{"compound": "wurtzite Al0.75Sc0.25N doped with 8.33% La on the cation sites", "system": "(0001) epitaxial film, +3% biaxial strain, alloy modeled by one Al32Sc12La4N48 SQS", "method": "r2SCAN+rVV10", "volumetric mass density [g/cm³]": 3.712, "effective polar phonon frequency perpendicular to c [1/cm]": 522, "effective polar phonon frequency parallel to c [1/cm]": 403}